transition-state theory on optB88-vdW//r2SCAN+rVV10 predicts that the reaction Co(CO)3(NO) → Co(CO)3* + NO* on clean copper (111) surface (0.88 nm² cell, gas at 10 Pa) (remark: r2SCAN+rVV10 missed its lab check on sticking probabilities; a structure isn't fully relaxed; with estimated vibrations) has a log10 of the rate constant of the reaction from the adsorbed state in s⁻¹ (250 °C) of 10.8.
transition-state theory on ωB97M-V//r2SCAN+rVV10 predicts that the reaction SiMe3(OMe) → SiMe3* + OMe* (SiMe3(OMe) = methoxytrimethylsilane) on OH-terminated amorphous Al2O3 (7.2 OH nm⁻²) (1.11 nm² cell, gas at 10 Pa) (remark: r2SCAN+rVV10 missed its lab check on sticking probabilities; one patch of a glass that a learned potential made; the slab has a lower form; with estimated vibrations) has a log10 of the rate constant of the reaction from the adsorbed state in s⁻¹ (250 °C) of 1.7.
transition-state theory on rev-vdW-DF2//r2SCAN+rVV10 predicts that the reaction O-[C5H13O2Si]* + Ru(EtCp)(dmpd) → O-Ru(EtCp)* + [C5H13O2Si]dmpd (Ru(EtCp)(dmpd) = (2,4-dimethylpentadienyl)(ethylcyclopentadienyl)ruthenium) at a full inhibitor layer of trimethoxy(propyl)silane (bound by Si(nPr)(OMe)3 + H* → SiC5H13O2* + CH4O; 2.8 per nm²), less one molecule per cell, on amorphous SiO2 with 4.1 OH per nm² (1.45 nm² cell, gas at 10 Pa) (remark: not checked against measurements; a higher saddle may lie on the way; from a constrained structure, not a true saddle; one patch of a glass that a learned potential made; the slab has a lower form; with estimated vibrations) has a log10 of the rate constant of the reaction from the adsorbed state in s⁻¹ (250 °C) of -15.4.
transition-state theory on rev-vdW-DF2//r2SCAN+rVV10 predicts that the reaction Ta(NMe2)5 → Ta(NMe2)4* + NMe2* (with one of the surface's OH pulled off it and onto the Ta, so that the unit has no bond to the surface; Ta(NMe2)5 = pentakis(dimethylamido)tantalum) on OH-terminated amorphous HfO2 (6.7 OH nm⁻²) (1.19 nm² cell, gas at 10 Pa) (remark: this method missed its lab check on sticking probabilities; a lower, reacted state exists; one patch of a glass that a learned potential made; with estimated vibrations) has a log10 of the rate constant of the reaction from the adsorbed state in s⁻¹ (250 °C) of 1.2.